First-principles data

At the LDA level, C2P4O4Se3 [C2/c] shows a conduction-band effective mass of 0.88 m_e.

At the r2SCAN level, RbKNaAs [P63mc] shows a Debye temperature ΘD from the average sound velocity of 196.8 K.

At the HSE06 level, triclinic ZrTa3Pt2Ge4 [P-1] shows a theoretical VBM–CBM gap of 0.0 eV.

According to PBEsol+DMFT, orthorhombic VMnIrRh [Pmmm] (biaxially strained by +1.5% in the (001) plane) has a maximum dynamically screened moment of a d shell in the paramagnetic state of 1.960 Bohr magnetons, a largest unscreened (instantaneous) d-shell local moment of 2.717 Bohr magnetons and a m*/m_band of 3.274.